[DFT (PBEsol)] HfO₂ (polar orthorhombic, Pca2_1) co-doped with Al on 12.5% and Ce on 6.25% of cation sites, with charge-compensating vacancies on 3.12% of the O sublattice, no applied stress, random alloy modelled by one Hf₂₆Al₄Ce₂O₆₂ SQS, single-domain, axis convention: 1 the longest axis, 3 parallel to P on the fluorite-referenced branch (remark: not checked against measurements): d33,f of a substrate-clamped film along the c axis = -7.70 pm/V
[DFT-LDA] polar Pca2₁ Hf₀.₅Zr₀.₅O₂ containing La on 6.25% of cation sites together with compensating O-site vacancies on 1.56% of O sites, +3% biaxial strain relative to the polar phase's (001) plane, lowest-energy orientation for this phase, one Hf₁₅Zr₁₅La₂O₆₃ SQS cell (remark: not checked against measurements): energy difference from the polar Pca2_1 film, E − E_film(Pca2_1) = -23.8 meV per formula unit
[PBE0-D3(BJ)//ωB97X-D3(BJ)] gas-phase dissociative electron attachment e⁻ + Co(NMe2) → Co⁻ + NMe2 (remark: not checked against measurements; a ground state's spin is unsure; an electronic state is unsure): thermodynamic threshold energy at 0 K = 1.31 eV
[HSE06//r2SCAN+rVV10] 4H-SiC(0001), with one H on each top Si atom, after adsorbing 4.1 HF per nm², surface area of 0.98 nm² per cell (remark: a rebuilt layer, which a real surface needn't reach; on the hexagonally stacked one of this polytype's two terraces; r2SCAN+rVV10 missed its lab check on level shifts): vacuum-level shift ΔE_vac from the unmodified surface, with the slab-interior potential as reference = 0.45 eV
[r2SCAN+rVV10] 6-atom Cu cluster on bare bixbyite In2O3(111), unreacted with the surface (remark: this method missed its lab check): energy of the heaped or upright form less the flat-lying form = -0.12 eV
[hybrid DFT (HSE06)] tetragonal barium titanate, Y_Ti center (remark: the perfect host is probably unstable at 0 K; the host's gap is unsure; not checked against measurements): acceptor ionization energy (0/-1) = 0.30 eV, (0/-1) CTL below the CBM = 3.07 eV
[a collision-limit estimate on r2SCAN-D4//PBE0-D3(BJ)] the gas-phase reaction SbCl2(NEtMe) → SbCl2 + NEtMe (remark: not checked against measurements): log10(k∞,max/s⁻¹) at 200 °C = -3.7, log10(k∞,max/s⁻¹) at 300 °C = 0.3, log10(k∞,max/s⁻¹) at 400 °C = 3.2
[rev-vdW-DF2] bare Co(0001) surface, ordered monolayer of the phosphonic acid C2H7O3P (R-PO(OH)2 → RPO3H* + ½ H2, R = ethyl), 4.76 molecules per square nanometre, with 1 in the computational cell (remark: not checked against measurements): ΔE_rxn per molecule (vs uncoated surface + gas, negative if favourable) = -1.83 eV, area-normalised energy of reaction between the uncoated substrate and the vapour (negative when exothermic) = -8.7 eV/nm², work function Φ of the uncoated substrate = 5.23 eV
[PBE0-D3(BJ)//ωB97X-D3(BJ)] the gas-phase dissociation MoO → Mo + O (remark: not checked against measurements): BDE at 0 K = 5.04 eV
[r2SCAN+rVV10] a 5-atom W cluster on bare GaN(10-10), unreacted with the surface (remark: this method missed its lab check; a larger cell may hold a lower, longer shape; rests on an intact structure that is metastable against reacting with the surface; the program warned about an electronic state): energy of the heaped or upright form less the flat-lying form = 0.73 eV
[HSE06 (relaxed in HSE06)] O₂_i molecule in a-In-Ga-Zn-O at an In:Ga:Zn atomic ratio of 2:3:1 (remark: a learned potential made the glass; not checked against measurements, and a related check on crystals missed): std. dev. of the (0/-2) CTL over sites bordering voids = 0.16 eV, std. dev. of the (0/-1) CTL over sites bordering voids = 0.23 eV, std. dev. of the (-1/-2) CTL over sites bordering voids = 0.25 eV
[TASK on r2SCAN geometries] Al-doped β-Ga₂O₃ (C2/m, 8.33% of Ga sites substituted, 3.2×10²¹ cm⁻³), neutral impurity under periodic boundary conditions, site surrounded by 6 O, site-symmetry group m (Cs), cell held at the undoped r2SCAN lattice, without spin-orbit coupling (remark: not checked against measurements; another form is close in energy, and other methods may prefer it): electron–dopant coupling strength (RMS matrix element × cell volume, Δk = 0.87 Å⁻¹, 1.74 eV from the CB edge) = 24 eV Å³
[transition-state theory on HSE06-D3(BJ)//r2SCAN+rVV10] clean Ge(001)-2×1, reaction In (second layer) + Ge (top layer) → In (top layer) + Ge (second layer) (direct exchange between the top two layers; the two bonded atoms swap places directly, with no adatom or vacancy to help), 2.56 nm² cell (remark: not checked against measurements; its electronic state is in doubt): log10 of the rate constant in s⁻¹ from an intermediate at 300 °C = 5.0, log10 of the rate constant in s⁻¹ from an intermediate at 400 °C = 6.2, log10 of the rate constant in s⁻¹ from an intermediate at 500 °C = 7.1
[r2SCAN with HSE06 band edges] WO₃ (tungsten trioxide) (space group P2₁/c, no. 14), Clᵢ center, under the most favourable growth conditions for the dopant, Δμ_Cl = -1.2 eV relative to the elemental phase (remark: a lower state may be missing; not checked against measurements): defect formation energy at the valence band maximum (q = +3) = -1.44 eV, defect formation energy at the valence band maximum (q = +2) = 0.32 eV, defect formation energy at the valence band maximum (q = +1) = 1.47 eV, defect formation energy at the valence band maximum (q = 0) = 4.39 eV, defect formation energy at the valence band maximum (q = -1) = 6.46 eV, midgap formation energy = 3.03 eV
[RPBE on rescaled rev-vdW-DF2 geometries] N absorbed interstitially just under the (111) surface of Rh, N: 1.8 at./nm², strongest-binding site ≤ 2.15 Å deep (remark: the same calculation in rev-vdW-DF2 missed its lab check on pure metals): solution energy of nitrogen with respect to gaseous NH₃ less 3/2 H₂ (exothermic negative) = 2.06 eV, relative energy (on-surface nitrogen taken as zero) = 1.38 eV
[ωB97X-D3(BJ)] gaseous Hf(EtCp)(NMe2)3⁺, doublet, cation of: tris(dimethylamido)(ethylcyclopentadienyl)hafnium: energy of zero-point vibrations = 10.566 eV
[RPBE] diffusion of the Cu vacancy along the coincidence interface of Al-terminated θ-CuAl2(001) with TiN(001), surface cell ratio 1:4, misorientation 0°, ε1 = 0.3% and ε2 = 0.3% in TiN (remark: the same calculation in r2SCAN missed its lab check; an idealized interface): segregation energy relative to the same defect in bulk CuAl₂ (negative = favourable) = 0.08 eV
[LAK + Boltzmann transport with a constant mean free path] RhZn₁₃ (space group C2/m, no. 12), r2SCAN-optimized geometry, lattice parameters a > b > c (remark: the same calculation in r2SCAN missed its lab check; a component's sign depends on the scattering that is assumed): orientation-averaged normal Hall coefficient at 295 K (low field, negative for n-type conduction) = 0.997 ×10⁻¹⁰ m³/C
[PBE0-D3(BJ)//ωB97X-D3(BJ)] gas-phase DEA reaction SbFCl₂ + e⁻ → SbCl₂⁻ + F (remark: not checked against measurements; a ground state's spin is unsure): thermodynamic threshold energy at 0 K = 2.69 eV
[r2SCAN+rVV10] Hf₀.₅Zr₀.₅O₂:La,F (Pbcn, La cation fraction 6.25%, F anion fraction 3.12%), fully relaxed Hf₁₅Zr₁₅La₂O₆₂F₂ supercell, one special quasi-random structure: effective coordination number of oxygen = 2.8, mean O bond length = 2.092 Å, effective coordination number of fluorine = 2.6, mean F bond length = 2.254 Å
[rev-vdW-DF2] reaction Mo((CH3)3CN)2* → Mo(CH3C(CH2)(CH3)N)((CH3)3CN)* + H* on Si-terminated tetragonal MoSi2(112) (remark: this method puts whole depositions too far uphill): surface reaction energy ΔE, each adsorbate in its own cell = -0.51 eV
[DFT (r2SCAN)] interstitial N at the coherent interface of C54 TiSi2(001) with O-terminated α-quartz SiO2(0001), most stable interstitial site, one solute atom per 0.59 nm², matched at 1:1 surface cells, rotated by 0.1°, SiO2 strained by -2.9% and -3.4%, with a the shortest axis and c the longest (remark: not checked against measurements; an idealized interface, with no sites tried inside the SiO2): ΔE_seg (bulk interstitial reference in TiSi₂, negative = segregation favored) = -2.41 eV
[r2SCAN on r2SCAN+rVV10 geometries] (101) surface of α-cristobalite SiO₂ with a single-silanol density of 4.9 nm⁻², reacted CF2 (turned into CHF2O (with OH from the slab, on Si)), at a coverage of 0.61/nm² (remark: other products may be lower): change in the vacuum energy level from the adsorbate-free to the adsorbate-covered surface = 0.25 eV
[self-consistent HSE06 on r2SCAN+rVV10 geometries] hexagonal wurtzite Al₀.₆₇Sc₀.₃₃N(0001) slab between the C-terminated (111) surfaces of two TiC electrodes shorted together, 8-cation-layer film, minority cations ordered in zigzag chains, rocksalt TiC electrodes strained to the film lattice, monodomain (remark: not checked against measurements; the electrode is strained by up to 7.1%; an electrode reconstructed; an interface reacted; a band edge is near the Fermi level in r2SCAN+rVV10, so carriers may spill into the film; a hybrid is unreliable in the metal): electric field in the film perpendicular to the interfaces (positive in the polarisation direction) = -10.1 MV/cm